crystal, space group, system, method, remark, result
HfO4Zr, "Cmmm, no. 65", point defect Rh_Hf, HSE06, a charge may not be stable; the carriers may be the host's own; a further charge may be stable, most positive stable charge state 3 e
Al3GaP4, "P-43m, no. 215", "point defect Au_Ga, chemically ordered alloy", r2SCAN with HSE06 band edges, -, most positive stable charge state 1 e; lowest thermodynamically stable charge state -2 e
luzonite Ga3AlAs4, P-43m, "Fe on Ga's site, an ordered alloy", DD-RSH-CAM, this method missed its lab check, most positive stable charge state 0.00 e; lowest thermodynamically stable charge state -1 e
hawleyite (CdS), -, point defect Pt_Cd, HSE06, -, most positive stable charge state 1 e; lowest thermodynamically stable charge state -1 e
Zn4SeS3, P-43m, "Li on Zn's site, an ordered alloy", DD-RSH-CAM, a lower state may be missing; a further charge may be stable; this method missed its lab check, most positive stable charge state 1 e; lowest thermodynamically stable charge state -1 e
CN4Si2, "Aea2, no. 41", point defect Bi_Si, HSE06, a further charge may be stable; the carriers may be the host's own; a charge may not be stable; this method missed its lab check, most positive stable charge state 1 e
zinc-blende SZn, -, point defect Cu_Zn, r2SCAN with HSE06 band edges, a further charge may be stable; this method missed its lab check, most positive stable charge state 0.00 e; lowest thermodynamically stable charge state -1 e
BiSbTe3, "P2/m, no. 10", "point defect Ti_Sb, chemically ordered alloy", r2SCAN+rVV10 with HSE06 band edges, this method missed its lab check, most positive stable charge state 1 e; lowest thermodynamically stable charge state 0.00 e
MgSe4Zn3, "P-43m, no. 215", "point defect Ar_i, chemically ordered alloy", DD-RSH-CAM, the carriers may be the host's own; a lower state may be missing; the guest may have taken a host atom's site; a further charge may be stable; this method missed its lab check, most positive stable charge state 2 e
cristobalite-like GeSe2, "I-42d, no. 122", point defect Rh_Ge, HSE06, -, most positive stable charge state 1 e; lowest thermodynamically stable charge state -3 e
alpha-GeSe, -, Ce substituting for Ge, HSE06, a further charge may be stable; not checked against measurements, most positive stable charge state 1 e; lowest thermodynamically stable charge state 0.00 e
zinc-blende SeZn, -, point defect C_Zn, r2SCAN with HSE06 band edges, -, most positive stable charge state 2 e